First-principles data

crystal  space group  system  experiment  functional  remark  result
Xe  P63/mmc  -  Xe (fcc, Fm-3m): band gap 9.3 eV  DD-RSH-CAM  -  calculated band gap 10.31 eV
ScPtCu2  P4/mmm  -  -  SevenNet-0 (machine-learned potential)  doubtful: it relaxed to a cell whose proportions differ from the given one's by over 8%  lowest optical phonon at the zone centre (negative if imaginary) 96.26 cm⁻¹
Sr2HgPAs  Cmc21  -  -  DFT-r2SCAN  -  bulk modulus 46 GPa
YS2  P42/mnm  -  -  DFT-r2SCAN  -  formation energy -1.55 eV per atom
Sr2Pt3CdSb4  P-4m2  -  -  DFT-r2SCAN  -  density of states within about 0.2 eV of the Fermi level 0.258 states/eV per atom
V2Cr2C3  C2/m  -  -  TM  doubtful: it includes the strain energy of another functional's geometry  formation energy -0.36 eV per atom
Cs2LiCrF6  P-3m1  -  -  DFT-PBEsol  doubtful  largest spin moment on one atom 2.780 μB
ordered ZnSn0.5Ge0.5WO6  P-3  -  -  DFT-HSE06  -  calculated band gap 3.84 eV
FeAlGe  P4/nmm  -  -  SevenNet-0 (machine-learned potential)  -  elastic constant C44 17.71 GPa; Poisson's ratio (Hill average) 0.391; longitudinal speed of sound in a polycrystal 5.101 km/s; transverse speed of sound in a polycrystal 2.161 km/s; elastic Debye temperature 298.0 K
Sr2SnO4  P21/c  -0.8% uniaxial strain parallel to [010]  -  SevenNet-0 (machine-learned potential)  -  volume 17.1 Å³ per atom
AgPd4Sn  F-43m  -  -  SevenNet-l3i5 (machine-learned potential)  without LO-TO splitting  highest zone-center phonon frequency 288 cm⁻¹
K2ScInO4  P-6m2  +2% (0001) biaxial strain  -  DFT-PBEsol  -  mean electron effective mass 0.48 electron masses
Dy2O2Se  P-3m1  -  -  DFT-r2SCAN  doubtful: it includes the strain energy of another functional's geometry  formation energy -3.27 eV per atom
Cd5Zn2S6Se  R3m  [0001] axis strained by -3%, remaining dimensions unchanged  -  DFT-PBEsol  -  hole mass (harmonic mean over directions) 0.301 m_e; energy relative to the unstrained cell 8.012 meV/atom; uniaxial stress, positive in tension -3.324 GPa
MgZr2ScRu2  I4mm  -  -  vdW-DF  -  calculated band gap 0.00 eV
SrMg2Rh4Si4  I-42m  pressure: 5 GPa  -  DFT-r2SCAN  -  volume 17.1 Å³ per atom
Sr2TeSeV4O16  C2/m  +0.5% uniaxial strain parallel to [100]  -  DFT-r2SCAN  -  lattice constant a 16.90 Å; lattice constant b 5.714 Å; lattice constant c 8.616 Å; density 3.835 g/cm³; mean distance to the nearest neighbour 1.806 Å; shortest distance from O to its first shell of neighbours 1.646 Å
Ga2Al4N3As3  Cm  -1% uniaxial strain parallel to [010]  -  mBEEF  -  density of states within about 0.4 eV of the Fermi level 0.069 states/eV per atom
CdZnTiSe4  I-4  -  -  PBE0  -  calculated band gap 2.79 eV
ordered NaIn0.5Ga0.5Se2  Amm2  -  -  MACE-MPA-0 (machine-learned potential)  without LO-TO splitting  highest zone-center phonon frequency 224 cm⁻¹
Nb3V3Fe2  C2/m  -  -  DFT-PBEsol  -  formation energy -0.02 eV per atom
baddeleyite-type HfO2  -  -  -  rSCAN  -  mean electron effective mass 1.45 electron masses
C18H16N2S4  P-1  -  -  DFT-r2SCAN  doubtful  mean electronic relative permittivity 4.303; long-wavelength refractive index (mean over directions) 2.074
NbHf2Te3SSe2  Cm  -  -  optB86b-vdW  -  density of states within about 0.2 eV of the Fermi level 0.456 states/eV per atom
Ta2W3Mo2  R-3m  -2% (0001) biaxial strain  -  EAM (force field)  -  energy relative to the unstrained cell 18.83 meV/atom; mean in-plane stress, positive in tension -9.316 GPa
SbS2  C2/m  +3% (001) biaxial strain  -  evGW0@r2SCAN  -  calculated smallest direct gap 1.679 eV
Ta3W4  R3m  -  -  EAM (force field)  -  bulk modulus 254 GPa
Ag5CoAl4  P4/mmm  -  -  optB88-vdW+SOC  -  density of states within about 0.2 eV of the Fermi level 0.507 states/eV per atom; largest spin moment on one atom 1.273 μB; largest orbital moment on one atom, in size 0.135 μB
MoGe2  P6222  -  -  DFT-r2SCAN  doubtful: the gap is so narrow that the bands may be crossed or inverted  calculated smallest direct gap 0.392 eV
Y2CoNi4Si3  P-4m2  -  -  PET-OMat-S (machine-learned potential)  -  shear modulus (Hill average) 51.59 GPa; Young's modulus (Hill average) 137.4 GPa; elastic constant C11 197.8 GPa; elastic constant C12 78.42 GPa; elastic constant C13 121.3 GPa; elastic constant C33 193.1 GPa
Ga6AlAsSb6  R3m  pressure: 2 GPa  -  DFT-r2SCAN  -  change in volume -3.281 %
SrInVF6  P312  -  -  PBEsol+DMFT  -  largest lasting moment of a d shell in the paramagnet 2.899 μB; largest instantaneous moment of a d shell 2.976 μB